First-principles data

Formula & Case & Theory & Remark & Result \\
\hline
surface reaction MoF5(ads) + H(ads) → MoF4(ads) + HF(ads) on Mo(110) bearing 10.7 preadsorbed H per nm² & supercell area of 1.12 nm² & harmonic transition-state theory on RPBE//rev-vdW-DF2 & an adsorbed state may be short-lived; only an estimate, as no saddle converged; may be too fast, as any rise to the separated fragments isn't counted & log10 of the forward rate constant in s⁻¹ at 200 °C, per site at unit coverages -3.1; log10 of the forward rate constant in s⁻¹ at 300 °C, per site at unit coverages -0.1; log10 of the forward rate constant in s⁻¹ at 400 °C, per site at unit coverages 2.1 \\
elementary step CCO* + * → CO* + C* on Rh(100) & - & harmonic transition-state theory on rev-vdW-DF2 & this method missed its lab check on barriers & log10 k_fwd (s⁻¹) at 200 °C 8.6; log10 k_fwd (s⁻¹) at 300 °C 9.3; log10 k_fwd (s⁻¹) at 400 °C 9.8; log10 of the reverse rate coefficient in s⁻¹ per surface site at 300 °C, for unit coverages of the reacting species -0.5 \\
reaction Ir(EtCp)(cod)* + H* → Ir(cod)* + EtCpH* on Ir(211) precovered with 5.5 H per nm² & 1.82 nm² cell, EtCpH: 1-ethylcyclopentadiene, cod: 1,5-cyclooctadiene & harmonic transition-state theory on rev-vdW-DF2 & this method missed its lab check on clean surfaces' barriers; an adsorbate's ring lies on the surface, and has nearly left its metal; the barrier may be far too high, as the path may not begin at the reactant's lowest pose; the barrier may be too low, as DFT didn't follow the whole path; only an estimate, as no saddle converged; may be too fast, as any rise to the separated fragments isn't counted & log10 of the forward rate constant in s⁻¹ at 200 °C, per site at unit coverages -12.5; log10 of the forward rate constant in s⁻¹ at 300 °C, per site at unit coverages -7.5; log10 of the forward rate constant in s⁻¹ at 400 °C, per site at unit coverages -4.0 \\
elementary step CH3CH(CH3)OH* → CH3CH(CH2)OH* + H* on Ru(0001) precovered with 1.9 cyclopentadienyl groups per nm² & supercell area of 1.59 nm² & harmonic transition-state theory on r²SCAN+rVV10//rev-vdW-DF2 & the same calculation in rev-vdW-DF2 missed its lab check on clean surfaces' barriers; may be too fast, as any rise to the separated fragments isn't counted & log10 k_fwd (s⁻¹) at 200 °C 6.6; log10 k_fwd (s⁻¹) at 300 °C 7.6; log10 k_fwd (s⁻¹) at 400 °C 8.3 \\